Si solute at the (11-23)[1-100] symmetrical tilt grain boundary in hcp Ru, on a Ru site at a distance of 1.2 Å from the grain boundary plane, 1 solute atom per 0.83 nm² of boundary by DFT-r2SCAN (remark: this method missed its lab check) => E_seg vs. substitutional solute in bulk Ru (E_seg < 0: segregation favored) -1.00 eV
Ta at the coincidence boundary between Ru (0001) and TiN (001), A = 1.01 nm² per solute, coincidence lattice of 16:11 surface meshes, azimuthal rotation 4.3°, TiN strained by 3.1% and -0.2% by DFT-PBEsol (remark: not checked against measurements; an idealized interface, with no sites tried inside the TiN) => segregation energy at the most stable site, relative to a substitutional site in bulk Ru (negative = favorable segregation) -0.74 eV
Cl at the coincidence boundary between Ru (0001) and 3C-SiC (111) terminated by Si, A = 0.76 nm² per solute, coincidence lattice of 4:3 surface meshes, azimuthal rotation 30°, SiC strained by 1.4% and 1.4% by RPBE (remark: not checked against measurements; an idealized interface, with no sites tried inside the SiC) => segregation energy at the most stable site, relative to a substitutional site in bulk Ru (negative = favorable segregation) -1.83 eV